compound	space group	case	method	lattice constant c [Å]	density [g/cm³]	mean distance to the nearest neighbour [Å]	shortest distance from Si to its first shell of neighbours [Å]	longest distance from Si to its first shell of neighbours [Å]	strain normal to the (100) plane [%]
ZnGa₂SiAs₄	I-42m	(100) plane strained biaxially by +2%	HSE06	11.37	4.848	2.420	2.385	2.385	-1.733